Compound, Space group, System, Theory, Remark, Surface energy σ [J/m²]
TaNbCN, Imm2, "(100) surface plane, 4.5 Å slab", DFT (PBEsol), doubtful: it includes the strain energy of another functional's geometry, 3.2
zincblende aluminum arsenide, -, "(110) surface plane, 10.1 Å slab", DFT (PBE), -, 0.7
NbCrGe, P-62m, "(10-10) surface plane, 5.8 Å slab", DFT (PBEsol), doubtful, 2.8
TaAs2, C2/m, "(100) surface, 8.1 Å film", DFT (PBEsol), -, 1.7
Ru3Ga, P63/mmc, "(0001) surface plane, 10.8 Å slab", LDA (VWN), doubtful: it includes the strain energy of another functional's geometry, 2.1
sphalerite (zinc(II) sulfide), -, "(110) surface plane, 5.7 Å slab", MACE-MPA-0 (machine-learned potential), -, 0.5
Hf2TaC3, P-3m1, "(10-10) surface plane, 5.6 Å slab", SevenNet-l3i5 (machine-learned potential), -, 3.4
Pb3SSeTe, I4mm, "(100) surface plane, 8.7 Å slab", SevenNet-l3i5 (machine-learned potential), -, 0.2
PbSnSe2, R-3m, "(11-20) surface plane, 8.5 Å slab", DFT (PBEsol), -, 0.3
Cd3SSeTe, P3m1, "(11-20) surface plane, 4.4 Å slab", DFT (PBE), -, 0.2
HfPt2Se5Te, Cm, "(010) surface, 5.6 Å film", PET-OMat-S (machine-learned potential), -, 0.6
CuInSeS, Cc, "(010) surface plane, 4.0 Å slab", DFT (PBE), doubtful: it includes the strain energy of another functional's geometry, 0.3
IrO2 (iridium dioxide), P42/mnm, "(100) surface plane, 9.0 Å slab", MACE-MPA-0 (machine-learned potential), -, 1.7
IrPd2, Cmmm, "(010) surface plane, 17.4 Å slab", DFT (PBEsol), -, 2.8
Hf2Zr3C2N3, Immm, "(010) surface plane, 4.6 Å slab", PET-OMAD-S (machine-learned potential), -, 1.6
LiGaSe2, R3m, "(11-20) surface, 12.2 Å film", DFT (PBEsol), doubtful: it includes the strain energy of another functional's geometry, 0.2